indium(II) sulfide (Pnnm) by PBEsol -> average ε$_∞$ 10.55, n$_{avg}$ (long-wavelength limit, mean over directions) 3.248